## rock-salt burnt lime, Br-for-O substitution, 1-in-16 replacement
r²SCAN+D3(BJ)-ATM results
remark: doubtful: the moment doesn't fit the electron count, so bands are partly filled on this k-mesh
total magnetic moment per cell: 0.735 μ_B
largest local magnetic moment (spin contribution): 0.022 μ_B

## Ca2GeS4 (P21), N substituting for S (site 3 of 4), 1 in 16
r2SCAN results
total magnetic moment per cell: 1 μ_B
largest local magnetic moment (spin contribution): 0.619 μ_B